Simulation summary

periodically repeated stack of (001)-oriented TiO2 and HfO2 layers on a common anatase lattice, 2/1 period, free-standing, C2/c, ideal anatase parent axes, a ≤ b, one domain at 0 K, constant strain; GGA-PBEsol (remark: the same calculation in r2SCAN+rVV10 missed its lab check); mean static relative permittivity 40.8; static permittivity ε_⊥ perpendicular to the layers 21.3; static dielectric constant along a 50.6; b-axis static k value 50.6; static dielectric constant along c 21.4
gaseous AlCl2(SMe), name: dichloro(methanethiolato)aluminium; binary-encounter-Bethe (BEB) theory on G0W0 levels//ωB97X-D3(BJ) (remark: this method missed its lab check); maximum total electron-impact ionization cross section 16.3 Å²
diffusion of the pair of substitutional Ni and a vacancy on Al sites along the (112)[1-10] symmetric tilt grain boundary in θ-CuAl2; RPBE (remark: not checked against measurements; the defect's lowest form includes an antisite, and might come apart); defect segregation energy with respect to bulk CuAl2 (negative = bound) -2.00 eV
α-gallium(III) nitride, pair made of Ca replacing Ga and a Ga-site vacancy, total spin moment of 2 μB in the +2 charge state and 1 μB in the +1 charge state; r²SCAN (remark: the same atoms are lower as another defect; one charge would lose its carrier to a band; such barriers missed their lab check, and real ones can be far lower); classical h⁺ capture barrier (CCD curve crossing, q_initial = +1) 0.19 eV
Si-N bond-breaking reaction in wet etching of silicon nitride by aqueous HF plus H3O⁺ (cluster model SiH(OH)2-NHSiH3), reactants plus 3 explicit H2O, preformed etchant complex conc. 1 M, associative mechanism; ωB97M-V/C-PCM//B3LYP-D4 (remark: this method missed its lab check; the change with temperature is unreliable; ωB97M-V's Si-N barriers are far below those from measured etch rates); per-bond log10 TST rate (rate in s⁻¹) for 1 M preassociated etchant at T = 80 °C 8.7
the reaction SiH3CH3* → SiH2CH3* + H* on Si-terminated tetragonal MoSi2(112) precovered with 6.5 Br per nm², 1.24 nm² cell; r²SCAN+rVV10//rev-vdW-DF2 (remark: not checked against measurements; the surface itself rearranges; the layer rearranges into a higher form than its reference, and a lower one may exist; the layer has a lower arrangement that the search missed); ΔE of reaction with adsorbates at infinite separation -0.11 eV
polar orthorhombic (Pca21) Hf0.5Zr0.5O2 with Pr on 6.25% of the cation sites and compensating vacancies on 1.56% of the O sites, stress-free, one quasi-random Hf15Zr15Pr2O63 cell, uniform polarization reversal with the polar and spacer layers swapping roles; GGA-PBEsol (remark: not checked against measurements); energy difference between the reversed and initial states at fixed dopant positions 23.6 meV per formula unit; P_sp (half the switching charge along c) 47.6 μC/cm2
α-quartz SiO2(0001) with 9.7 geminal silanols per nm², reaction O-H* + AlMe3 → O-AlMe2* + CH4 (first ligand exchange), 1.44 nm² surface cell; transition-state theory on r²SCAN+rVV10 (remark: this method missed its lab check on barriers); log10 of the gas-surface reaction rate in s⁻¹ per free site at a reactant gas pressure of 1 Torr and 200 °C 4.0; log10 of the gas-surface reaction rate in s⁻¹ per free site at a reactant gas pressure of 1 Torr and 300 °C 3.1; log10 of the gas-surface reaction rate in s⁻¹ per free site at a reactant gas pressure of 1 Torr and 400 °C 2.5; log10 k_ads→TS (k in s⁻¹) at 100 °C 5.5; log10 k_ads→TS (k in s⁻¹) at 200 °C 7.0; log10 k_ads→TS (k in s⁻¹) at 300 °C 7.9
pentatungsten trisilicide (W5Si3) in I4/mcm, #140, pair made of N in an interstitial position and a W-site vacancy, vacancy on the 16k W site, in a hole beside the vacant site; PBEsol + defect scattering theory (remark: not checked against measurements; spin-orbit coupling would change it); average residual resistivity per at.% over crystal directions, dilute limit 60.2 μΩ cm per at.%
SiH2CH3 adsorbed on Si-terminated MnP-type RhSi(011) (axes b < a < c) precovered with 8.8 CH3 per nm², 1.58 nm² cell; optB88-vdW//rev-vdW-DF2 (remark: the same calculation in rev-vdW-DF2 missed its lab check on clean surfaces; the layer rearranges into a lower form than its reference; the search may have missed a lower arrangement of the layer); formation energy relative to CH4(g), SiH4(g) and H2(g) 0.06 eV; coverage-induced change in adsorption energy from the clean surface (positive if weaker) 0.99 eV
free-standing (111) slab of monoclinic (P21/c) HfO2 with 6 cation layers, clean surfaces, 2 Y substituting for Hf and 1 O vacancy per 49 Å² cell, dopants in the surface cation layer; one-shot HSE06 on r²SCAN+rVV10 orbitals and geometries (remark: not checked against measurements; the k-mesh can miss a band edge); ionization potential (IP) at the face nearest the dopants 7.42 eV; ionization energy I of the face farther from the dopants 7.73 eV; depth of the conduction band minimum below the vacuum level of the face near the dopants 1.88 eV; electron affinity of the far surface 2.19 eV; calculated VBM–CBM gap (counting any surface states) 5.54 eV
amorphous In-Zn oxide (In:Zn = 5:1), O atom (bonded to 4 In; 3.05 Å from the defect) at an O vacancy holding two H (charge 0; as two H on metals; the missing O was bonded to 3 In; nearest metals In at 1.8 Å, In at 2.3 Å, In at 2.4 Å, In at 3.1 Å and In at 3.3 Å); LAK on r²SCAN geometries (remark: such values missed their lab check; a learned potential made the glass; the sign means little, as η is near 1); ¹⁷O NMR quadrupolar coupling parameter C_Q -2.23 MHz
reaction MoI2* + H* → MoI* + HI* on the Mo(111) surface; harmonic transition-state theory on optB88-vdW//rev-vdW-DF2 (remark: the same calculation in rev-vdW-DF2 missed its lab check on barriers); log10 of the site-normalized forward rate constant in s⁻¹ at unit coverages, 200 °C -13.3; log10 of the site-normalized forward rate constant in s⁻¹ at unit coverages, 300 °C -8.7; log10 of the site-normalized forward rate constant in s⁻¹ at unit coverages, 400 °C -5.4; log10 of the reverse rate coefficient in s⁻¹ per surface site at 300 °C, for unit coverages of the reacting species 12.2
amorphous InGaZnO_x (In/Ga/Zn molar ratio 2/3/1), Ga atom (bonded to 4 O; to 5 O without the defect; 2.45 Å from the defect) at an O vacancy holding one H (charge +1; as H on metal; the missing O was bonded to 1 In, 1 Ga and 1 Zn; nearest metals In at 1.7 Å, Zn at 2.1 Å, Ga at 2.4 Å, In at 3.2 Å and In at 3.4 Å); LAK on r²SCAN geometries (remark: such values missed their lab check; a learned potential made the glass; includes a lasting rearrangement of the glass); nuclear quadrupole coupling constant C_Q of ⁷¹Ga 13.8 MHz
substitutional In on an Hf site near the amorphous HfO2/amorphous InGa3Zn2O8 interface, 0.6 Å deep in the a-HfO2 layer measured from interface 2, bonded to 6 O; TASK (remark: one site in one model; a metastable level in HSE06; the same calculation in HSE06 missed its lab check); (0/-1) charge transition level above the VBM of amorphous InGa3Zn2O8 0.15 eV
EtSH adsorbed on bare Ge(111), with adatoms and rest atoms (2×2), not dissociated, surface concentration 0.60E14 cm-2; RPBE-D3//r²SCAN+rVV10 (remark: the same calculation in r2SCAN+rVV10 missed its lab check; a bond of the surface opens); adsorption energy E_ads (negative = exothermic) -0.46 eV
bare cubic TaN(100), distorted, surface N atom (bonded to 5 Ta, and to Mo of the adsorbate; 0.6 Å below the adsorbate-free surface's top heavy atom) beside the adsorbed product of the step MoO2Cl2 → MoO2Cl* + Cl*, coverage 0.65 per nm²; r²SCAN ΔSCF on r²SCAN+rVV10 geometries (remark: its lab check passed, but had no case like this; the thin slab distorts; the surface is metastable, as it has a lower form; the program warned about the relaxation's electronic state; the slab is probably too thin, so it may be 0.4 eV off; the product may have lower forms); N 1s BE (vs. E_F, one-point calibration to experiment) 397.48 eV; N 1s core-level shift with respect to the substrate line -0.94 eV; initial-state contribution to the N 1s core-level shift relative to the substrate peak -0.90 eV; core-hole screening contribution to the N 1s BE shift relative to the substrate signal -0.04 eV
gallium(III) antimonide (GaSb) in F-43m, #216, Zn_Ga at the Ga core of the 30° Shockley partial dislocation, Burgers vector 1/6⟨112⟩, line along ⟨110⟩, glide plane (111), core structure: glide set, with its core atoms paired along the line, one defect per 17.3 Å of line; HSE06 on r²SCAN geometries (remark: the same calculation in r2SCAN missed its lab check in Si; only the best place tried, as it's hardly bound or is repelled; includes the potential of a charged line, which depends on the cell; an electronic state is unsure); defect–dislocation interaction energy at defect charge q = -1, with attraction counted as positive 0.02 eV
zircon (ZrSiO4), pair made of P replacing Si and H in an interstitial position, charge -1, spin 1/2, about C1 symmetry, nucleus: O with 1 Si at 1.61 Å and 2 Zr at 2.19 to 2.20 Å, 2.2 Å from the atom with the most spin; DD-PBE0 on HSE06 geometries (remark: this charge is never the stable one); ¹⁷O A_iso 5.67 MHz; ¹⁷O anisotropic hfi parameter (A∥ − a)/2 -1.92 MHz; site spin magnetisation (Voronoi-cell integration) 0.041 electrons
niobium disilicide (NbSi2) in P6222, #180, Ag replacing Si; RPBE on r²SCAN geometries (remark: not checked against measurements); defect formation energy of dissolved Ag, chemical potentials fixed by bulk Ag and bulk Si 2.14 eV
an O vacancy near the interface of amorphous SiO2 on β-Ga2O3(010), 2.4 Å into the β-Ga2O3 from interface 1, at a site bonded to 4 Ga; HISS (remark: one site in one model; the same calculation in HSE06 missed its lab check); (+2/0) defect level above E_V of β-Ga2O3 4.04 eV
vapor-phase conversion of CrO2Cl2 and CH3 into CrO2Cl and CH3Cl by an abstraction mechanism; CCSD(T)//ωB97X-D3(BJ) (remark: the same calculation in ωB97M-V missed its lab check on activation energies; its basis overbinds saddles with such heavy atoms, so the barrier is probably too low); enthalpy of activation at 298 K (doublet pathway, from separated reactants) 14.1 kJ/mol
Ga-Zn-O in the amorphous phase (Ga:Zn at. ratio 1:1), Ga atom (bonded to 4 O at 1.81 to 1.88 Å) (the lower in coupling of 2 such), undefected host, quenched structure no. 7; r²SCAN with semicore states (remark: such values missed their lab check; a learned potential made the glass; the sign means little, as η is near 1); nuclear quadrupole coupling constant C_Q of ⁷¹Ga -10.5 MHz
beta-gallia, pair made of Be replacing Ga and S replacing O, charge 0, spin 1/2, on the Ga site with 4 O at a mean 1.84 Å and the O site with 3 Ga at a mean 1.91 Å, about Cs symmetry, nucleus: O with 3 Ga at 1.84 to 1.95 Å, 2.89 Å from the atom with the most spin, mean of 2 alike; DD-PBE0 on HSE06 geometries (remark: this charge is never the stable one); ¹⁷O A_iso -14.3 MHz; ¹⁷O anisotropic hfi parameter (A∥ − a)/2 -6.74 MHz; e²qQ/h for ¹⁷O 5.29 MHz; site spin magnetisation (Voronoi-cell integration) 0.040 electrons
ordered Ga0.875Al0.125As in F-43m, #216, C replacing As, ordered alloy, 16e Wyckoff site, Al1Ga3 coordination, average bond length 2.45 Å, chemical potentials of the pure elements; HSE06 (remark: not checked against measurements); midgap formation energy 2.35 eV; most stable charge state with the Fermi level at midgap -1 e; E_form at the VBM (q = -1) 3.09 eV
first intermediate in the aqueous cleavage of the Ge-Ge bond of Ge(OGeH3)2(GeH3)-GeH3 (a cluster model of germanium under its native oxide) by HF2⁻, 3 further explicit waters, etchant at 1 mol/L, direct path with no adduct; at this point: with the bond broken and a new group on the center; ωB97M-V/SMD//B3LYP-D4; IAO charge on the central Ge atom 1.35 e; leaving Ge atom charge (IAO) -0.40 e; Wiberg bond order of the new Ge–F bond 0.58
the reaction Ru(C6H6)(chd)* → Ru(cyclo[CCHCHCHCHCH])(chd)* + H* on Ru(0001) precovered with 2.5 CN per nm², 1.59 nm² cell, chd: 1,3-cyclohexadiene; harmonic transition-state theory on optB88-vdW//rev-vdW-DF2 (remark: the same calculation in rev-vdW-DF2 missed its lab check on clean surfaces' barriers; an adsorbate's ring lies on the surface, and has nearly left its metal); log10 of the reverse rate coefficient in s⁻¹ per surface site at 300 °C, for unit coverages of the reacting species -16.1
HCOOH* → HCO* + OH* step on acac-precovered Ir(111) (3.1 acac nm⁻²), 1.61 nm² cell, acac: acetylacetonate; r²SCAN+rVV10//rev-vdW-DF2 (remark: the same calculation in rev-vdW-DF2 missed its lab check on clean surfaces' barriers; the layer has a lower arrangement that the search missed; counts from the reactant's rearranged layer; the top may be too high, as its layer is in a higher form than the reactant's; the search may have missed a lower arrangement of the layer; it binds differently on the clean surface; the clean surface's cell may differ in width); E_TS(covered) − E_TS(clean), both relative to the gas phase 0.46 eV
formation of the PH3⁺/HfCl4⁻ ion pair in electron collisions with free HfCl4(PH3) molecules; CCSD(T)//ωB97X-D3(BJ) (remark: not checked against measurements); thermochemical threshold E_th(0 K) 9.07 eV
breaking of the Si-N bond by HF2⁻(aq) in SiN_x modeled as the cluster Si(NH2)3-NH2, explicit solvation +1 H₂O, etchant 1 mol·L⁻¹, associative alternative to the lowest path located; DLPNO-CCSD(T)/CBS//B3LYP-D4 plus ωB97M-V/SMD solvation (remark: this method missed its lab check; with so few waters the barrier may be far off; ωB97M-V's Si-N barriers are far below those from measured etch rates); free energy of activation ΔG_act (25 °C, max. rise from reactants or any prior minimum) 64.5 kJ/mol
amorphous InGaZnO_x (In/Ga/Zn molar ratio 3/1/1), Zn atom (bonded to 4 O at 1.96 to 2.12 Å), undefected host, quenched structure no. 8; LAK on r²SCAN geometries (remark: such values missed their lab check; a learned potential made the glass; the sign means little, as η is near 1); QCC C_Q for Zn-67 18.0 MHz
gaseous Si(OMe)(OEt), name: ethoxo(methoxo)silicon; G0W0@ωB97X-D3(BJ)//ωB97X-D3(BJ); vertical ionization energy from occupied level 1 (counted from the HOMO, degenerate levels as one) 9.3 eV; vertical ionization energy from occupied level 2 (counted from the HOMO, degenerate levels as one) 10.9 eV; vertical ionization energy from occupied level 3 (counted from the HOMO, degenerate levels as one) 11.5 eV; vertical ionization energy from occupied level 4 (counted from the HOMO, degenerate levels as one) 11.8 eV; vertical ionization energy from occupied level 5 (counted from the HOMO, degenerate levels as one) 12.5 eV; vertical ionization energy from occupied level 6 (counted from the HOMO, degenerate levels as one) 13.5 eV